Calculated properties

transition-state theory on r²SCAN+rVV10 run on Si(100) 2×1 with both atoms of every dimer bearing one Cl, etch step (*Si)2(*SiCl)Si• + HBr(g) → (*Si)2(*SiCl)SiBr + H(g) (the dangling bond taking Br from HBr), cell area 1.18 nm² (remark: this method missed its lab check on barriers; semilocal DFT tends to lower or remove radicals' barriers) finished: log10 r (r in s⁻¹ per free site) from the gas phase at 1 Torr, 25 °C = -0.1, log10 r (r in s⁻¹ per free site) from the gas phase at 1 Torr, 250 °C = 1.7, log10 r (r in s⁻¹ per free site) from the gas phase at 1 Torr, 600 °C = 2.8, common logarithm of the elementary-step rate constant in s⁻¹ at 25 °C, referenced to the adsorbed state = 5.6, common logarithm of the elementary-step rate constant in s⁻¹ at 250 °C, referenced to the adsorbed state = 8.8
transition-state theory on r²SCAN+rVV10 run on H/Ge(001)-(2×1), H-covered everywhere but the reaction site, reaction SiH2Cl2(g) → SiH2Cl* + Cl* (dissociative adsorption; SiH2Cl goes to the Ge atom and Cl to the Si atom) at the two atoms of one dimer (bare Ge and bare Si), surface supercell of 2.56 nm² (remark: this method missed its lab check on barriers; a barrierless path may exist) finished: log10 r (r in s⁻¹ per free site), from the gas phase at 1 Torr and 300 °C = 2.8, log10 r (r in s⁻¹ per free site), from the gas phase at 1 Torr and 400 °C = 2.5, log10 r (r in s⁻¹ per free site), from the gas phase at 1 Torr and 500 °C = 2.4, log k (base 10, s⁻¹) referenced to the adsorbed state, T = 300 °C = 10.8, log k (base 10, s⁻¹) referenced to the adsorbed state, T = 400 °C = 10.9, log k (base 10, s⁻¹) referenced to the adsorbed state, T = 500 °C = 11.0
transition-state theory on ωB97M-V//r²SCAN+rVV10 run on non-crystalline SiO2 with 4.1 surface OH per nm², reaction O-H* + SiH3(NMe2) → O-SiH3* + HNMe2 (first ligand exchange), surface supercell of 1.45 nm² (remark: r2SCAN+rVV10 missed its lab check on barriers; a lower path may exist; one patch of a glass that a learned potential made; the products lie above the transition state) finished: log10 r (r in s⁻¹ per free site), from the gas phase at 1 Torr and 300 °C = 4.5, log10 r (r in s⁻¹ per free site), from the gas phase at 1 Torr and 400 °C = 3.8, log k (base 10, s⁻¹) referenced to the adsorbed state, T = 100 °C = 10.2, log k (base 10, s⁻¹) referenced to the adsorbed state, T = 200 °C = 10.5, log k (base 10, s⁻¹) referenced to the adsorbed state, T = 300 °C = 10.7, log k (base 10, s⁻¹) referenced to the adsorbed state, T = 400 °C = 10.8
transition-state theory on rev-vdW-DF2//r²SCAN+rVV10 run on clean Si(001)-(2×1), reaction SiH4(g) → SiH3* + H* (dissociative adsorption; SiH3 goes to the As atom and H to the Si atom) at the two atoms of one dimer (bare Si and bare As), surface supercell of 2.36 nm² (remark: r2SCAN+rVV10 missed its lab check on barriers) finished: log10 r (r in s⁻¹ per free site), from the gas phase at 1 Torr and 400 °C = 0.5, log10 r (r in s⁻¹ per free site), from the gas phase at 1 Torr and 600 °C = 1.1, log10 r (r in s⁻¹ per free site), from the gas phase at 1 Torr and 800 °C = 1.6, log10 r (r in s⁻¹ per free site), from the gas phase at 1 Torr and 1000 °C = 1.9
transition-state theory on ωB97M-V//r²SCAN+rVV10 run on β-ZrF4(100) with one extra ZrF4 unit, ligand transfer F* + SiCl2(CH3)2 → Cl* + SiFCl(CH3)2, which hands Cl to the added Zr atom (originally bonded to 6 F), cell area 1.54 nm² (remark: r2SCAN+rVV10 missed its lab check on barriers) finished: log10 r (r in s⁻¹ per free site) from the gas phase at 1 Torr, 150 °C = -1.0, log10 r (r in s⁻¹ per free site) from the gas phase at 1 Torr, 250 °C = -0.8, log10 r (r in s⁻¹ per free site) from the gas phase at 1 Torr, 350 °C = -0.7, common logarithm of the elementary-step rate constant in s⁻¹ at 150 °C, referenced to the adsorbed state = 4.3, common logarithm of the elementary-step rate constant in s⁻¹ at 250 °C, referenced to the adsorbed state = 5.8, common logarithm of the elementary-step rate constant in s⁻¹ at 350 °C, referenced to the adsorbed state = 6.7
transition-state theory on r²SCAN+rVV10 run on hydroxylated monoclinic HfO2(-111), with 2.3 terminal OH and 2.3 bridging OH per nm², reaction O-MoO2Cl* + H2O → O-MoO2(OH)* + HCl (co-reactant's ligand exchange; following O-H* + MoO2Cl2 → O-MoO2Cl* + HCl; the grafted Mo is bonded to two O of the surface), 1.31 nm² cell (remark: this method missed its lab check on barriers; a higher saddle may lie on the way; the barrier may be largely the molecule's release from another site) finished: log10 r (r in s⁻¹ per free site), from the gas phase at 1 Torr and 400 °C = 0.1, log k (base 10, s⁻¹) referenced to the adsorbed state, T = 100 °C = -9.4, log k (base 10, s⁻¹) referenced to the adsorbed state, T = 200 °C = -4.6, log k (base 10, s⁻¹) referenced to the adsorbed state, T = 300 °C = -1.5, log k (base 10, s⁻¹) referenced to the adsorbed state, T = 400 °C = 0.7
transition-state theory on ωB97M-V//r²SCAN+rVV10 run on bare monoclinic ZrO2(001), etch step *Zr + *OH + HF(g) → *Zr-F + H2O(g) (HF turning OH into H2O; once the site has reacted with 1 HF), 1.07 nm² cell (remark: not checked against measurements; a barrierless path may exist; a lower path may exist; the products lie above the transition state; the surface is metastable, as it has a lower form) finished: log10 r (r in s⁻¹ per free site) from the gas phase at 1 Torr, 250 °C = 4.0, log10 r (r in s⁻¹ per free site) from the gas phase at 1 Torr, 600 °C = 3.4, common logarithm of the elementary-step rate constant in s⁻¹ at 25 °C, referenced to the adsorbed state = 2.0, common logarithm of the elementary-step rate constant in s⁻¹ at 250 °C, referenced to the adsorbed state = 6.7, common logarithm of the elementary-step rate constant in s⁻¹ at 600 °C, referenced to the adsorbed state = 9.2
transition-state theory on HSE06-D3(BJ)//r²SCAN+rVV10 run on otherwise Cl-covered Ge(001)-2×1, reaction SiH2Cl2(g) → SiHCl2* + H* (dissociative adsorption) at the two atoms of one dimer (bare Ge and bare Ge), 2.56 nm² cell (remark: r2SCAN+rVV10 missed its lab check on barriers) finished: log10 r (r in s⁻¹ per free site), from the gas phase at 1 Torr and 300 °C = 0.6, log10 r (r in s⁻¹ per free site), from the gas phase at 1 Torr and 400 °C = 0.6, log10 r (r in s⁻¹ per free site), from the gas phase at 1 Torr and 500 °C = 0.7, log k (base 10, s⁻¹) referenced to the adsorbed state, T = 300 °C = 5.0, log k (base 10, s⁻¹) referenced to the adsorbed state, T = 400 °C = 6.1, log k (base 10, s⁻¹) referenced to the adsorbed state, T = 500 °C = 6.8
transition-state theory on HSE06-D3(BJ)//r²SCAN+rVV10 run on clean rutile SnO2(110) surface, ligand transfer O* + SO2Cl2 → O-SO2Cl* + Cl*, which hands Cl to a top Sn atom (originally bonded to 5 O), cell area 1.29 nm² (remark: not checked against measurements; a higher saddle may lie on the way; sensitive to the slab's thickness; the barrier may be largely the molecule's release from another site) finished: log10 r (r in s⁻¹ per free site) from the gas phase at 1 Torr, 250 °C = -1.0, log10 r (r in s⁻¹ per free site) from the gas phase at 1 Torr, 350 °C = -0.7, common logarithm of the elementary-step rate constant in s⁻¹ at 150 °C, referenced to the adsorbed state = -3.6, common logarithm of the elementary-step rate constant in s⁻¹ at 250 °C, referenced to the adsorbed state = -0.5, common logarithm of the elementary-step rate constant in s⁻¹ at 350 °C, referenced to the adsorbed state = 1.7
transition-state theory on r²SCAN+rVV10 run on (100) surface of δ-ZnCl2, ligand transfer Cl* + HCOOH → HCOO* + HCl, which hands HCOO to a top Zn atom (originally bonded to 4 Cl), cell area 1.82 nm² (remark: this method missed its lab check on barriers; a lower path may exist) finished: log10 r (r in s⁻¹ per free site) from the gas phase at 1 Torr, 150 °C = -5.2, log10 r (r in s⁻¹ per free site) from the gas phase at 1 Torr, 250 °C = -4.0, log10 r (r in s⁻¹ per free site) from the gas phase at 1 Torr, 350 °C = -3.1, common logarithm of the elementary-step rate constant in s⁻¹ at 150 °C, referenced to the adsorbed state = 0.8, common logarithm of the elementary-step rate constant in s⁻¹ at 250 °C, referenced to the adsorbed state = 3.0, common logarithm of the elementary-step rate constant in s⁻¹ at 350 °C, referenced to the adsorbed state = 4.5
transition-state theory on r²SCAN+rVV10 run on bare tetragonal SrTiO3(001), SrO-ended, etch step CF3I(g) → CF3 (on 1 O and 2 Sr) + I (on 2 Sr) (CF3I breaking its C-I bond), 1.21 nm² cell (remark: not checked against measurements) finished: log10 r (r in s⁻¹ per free site) from the gas phase at 1 Torr, 250 °C = -5.9, log10 r (r in s⁻¹ per free site) from the gas phase at 1 Torr, 600 °C = -2.6, common logarithm of the elementary-step rate constant in s⁻¹ at 25 °C, referenced to the adsorbed state = -15.5, common logarithm of the elementary-step rate constant in s⁻¹ at 250 °C, referenced to the adsorbed state = -3.3, common logarithm of the elementary-step rate constant in s⁻¹ at 600 °C, referenced to the adsorbed state = 3.2
transition-state theory on r²SCAN+rVV10 run on β-Si3N4(0001) surface terminated with 6.0 F and 6.0 NH per nm², ligand transfer F* + BCl3 → Cl* + BFCl2, which hands Cl to a top Si atom (originally bonded to 3 N and 1 F), cell area 1.50 nm² (remark: this method missed its lab check on barriers) finished: log10 r (r in s⁻¹ per free site) from the gas phase at 1 Torr, 150 °C = -14.0, log10 r (r in s⁻¹ per free site) from the gas phase at 1 Torr, 250 °C = -11.1, log10 r (r in s⁻¹ per free site) from the gas phase at 1 Torr, 350 °C = -9.2, common logarithm of the elementary-step rate constant in s⁻¹ at 150 °C, referenced to the adsorbed state = -7.2, common logarithm of the elementary-step rate constant in s⁻¹ at 250 °C, referenced to the adsorbed state = -3.7, common logarithm of the elementary-step rate constant in s⁻¹ at 350 °C, referenced to the adsorbed state = -1.3
transition-state theory on rev-vdW-DF2//r²SCAN+rVV10 run on HfF4(100) with one added HfF4 unit, ligand transfer F* + BCl3 → Cl* + BFCl2, which hands Cl to the added Hf atom (originally bonded to 6 F), 1.52 nm² cell (remark: r2SCAN+rVV10 missed its lab check on barriers; a higher saddle may lie on the way) finished: log10 r (r in s⁻¹ per free site) from the gas phase at 1 Torr, 150 °C = 2.4, log10 r (r in s⁻¹ per free site) from the gas phase at 1 Torr, 250 °C = 2.1, log10 r (r in s⁻¹ per free site) from the gas phase at 1 Torr, 350 °C = 1.9, common logarithm of the elementary-step rate constant in s⁻¹ at 150 °C, referenced to the adsorbed state = 9.9, common logarithm of the elementary-step rate constant in s⁻¹ at 250 °C, referenced to the adsorbed state = 10.7, common logarithm of the elementary-step rate constant in s⁻¹ at 350 °C, referenced to the adsorbed state = 11.3
transition-state theory on HSE06-D3(BJ)//r²SCAN+rVV10 run on 2×2 In adatom structure of clean InN(0001), reaction H2O(g) → OH* + H* (dissociative adsorption; OH goes to the In rest atom and H to the In adatom) at an adatom and the nearest rest atom (bare In and bare In), surface supercell of 1.30 nm² (remark: r2SCAN+rVV10 missed its lab check on barriers) finished: log10 r (r in s⁻¹ per free site), from the gas phase at 1 Torr and 400 °C = 2.6, log10 r (r in s⁻¹ per free site), from the gas phase at 1 Torr and 550 °C = 2.6, log10 r (r in s⁻¹ per free site), from the gas phase at 1 Torr and 700 °C = 2.6, log k (base 10, s⁻¹) referenced to the adsorbed state, T = 400 °C = 5.8, log k (base 10, s⁻¹) referenced to the adsorbed state, T = 550 °C = 7.0, log k (base 10, s⁻¹) referenced to the adsorbed state, T = 700 °C = 7.9
transition-state theory on rev-vdW-DF2//r²SCAN+rVV10 run on H-covered 4H-SiC(0001), reaction NH2(g) + H* → NH3(g) (abstraction by a radical) at a surface Si atom, 0.98 nm² cell (remark: r2SCAN+rVV10 missed its lab check on barriers) finished: log10 of the barrier-crossing rate in s⁻¹ per vacant site from the gas phase at 1100 °C and 1 Torr = 4.7, log10 of the barrier-crossing rate in s⁻¹ per vacant site from the gas phase at 1350 °C and 1 Torr = 4.8, log10 of the barrier-crossing rate in s⁻¹ per vacant site from the gas phase at 1600 °C and 1 Torr = 4.8
transition-state theory on RPBE//r²SCAN+rVV10 run on clean (0001) surface of the α polymorph of Al2O3, reaction H2 → H* + H* (dissociative adsorption), surface supercell of 1.37 nm² (remark: r2SCAN+rVV10 missed its lab check on barriers) finished: log10 r (r in s⁻¹ per free site), from the gas phase at 1 Torr and 100 °C = -6.8, log10 r (r in s⁻¹ per free site), from the gas phase at 1 Torr and 200 °C = -4.6, log10 r (r in s⁻¹ per free site), from the gas phase at 1 Torr and 300 °C = -3.2, log10 r (r in s⁻¹ per free site), from the gas phase at 1 Torr and 400 °C = -2.2
transition-state theory on ωB97M-V//r²SCAN+rVV10 run on clean GaN(11-20), reaction NH3(g) → NH2* + H* (dissociative adsorption; NH2 goes to the Ga atom and H to the N atom) at two bonded surface atoms (bare Ga and bare N), 1.14 nm² cell (remark: r2SCAN+rVV10 missed its lab check on barriers) finished: log10 r (r in s⁻¹ per free site), from the gas phase at 1 Torr and 700 °C = 3.7, log10 r (r in s⁻¹ per free site), from the gas phase at 1 Torr and 900 °C = 3.6, log10 r (r in s⁻¹ per free site), from the gas phase at 1 Torr and 1100 °C = 3.5, log k (base 10, s⁻¹) referenced to the adsorbed state, T = 700 °C = 6.3, log k (base 10, s⁻¹) referenced to the adsorbed state, T = 900 °C = 7.5, log k (base 10, s⁻¹) referenced to the adsorbed state, T = 1100 °C = 8.4